- tetragonal Al2SnTe(001) [I-42d], outermost layer a half layer of Al, subsurface SnTe: r²SCAN+rVV10 surface energy γ 0.8 J/m²